Calculated properties

Compound & System & Theory & Remark & Result \\
\hline
interstitial H near the interface of Si3N4 on the polar faces of GaN & in a-Si3N4, 1.8 Å from the Si3N4/GaN(000-1) interface (N face, interface 2), bound to 1 N for q = +1 and 1 Si for q = -1 & HSE06 & one site in one model; one charge is only metastable; its depth differs with its charge; this method missed its lab check & ε(+1/-1) − E_VBM, GaN 3.40 eV; EC − Et (+1/-1, GaN) -0.19 eV; ε(+1/-1) − E_VBM, a-Si3N4 3.06 eV; (+1/-1) charge transition level below the CBM of amorphous Si3N4 1.38 eV \\
N vacancy near the heterointerface of Al0.25Ga0.75N grown pseudomorphically on GaN(0001) & 6.2 Å inside GaN from its N-polar (000-1) interface with Al0.25Ga0.75N (interface 2), bonded to 4 Ga & HISS & one site in one model; a metastable level in HSE06; the same calculation in HSE06 missed its lab check & ε(+3/+2) − E_VBM, GaN 0.92 eV; ε(+2/+1) − E_VBM, GaN 0.86 eV \\
O vacancy near the interface of a SiO2 layer on the polar faces of GaN & amorphous SiO2 on GaN(0001) (Ga face), interface no. 1, 0.7 Å from the interface into the SiO2 & TASK & one site in one model; one charge is only metastable; includes a wider rearrangement of the stack; the same calculation in HSE06 missed its lab check & ε(-1/-2) − E_VBM, GaN 3.60 eV \\
an O vacancy near the interface of Al2O3 on GaN(0001) & 1.1 Å into the amorphous Al2O3 from interface 2, the N face, (000-1), of GaN against Al2O3, at a site bonded to 3 Al & r2SCAN & one site in one model; one charge is only metastable; the defect moves or rebonds away from this site; not converged with the cell's size; the same calculation in HSE06 missed its lab check & ε(-1/-2) − E_VBM, GaN 3.43 eV \\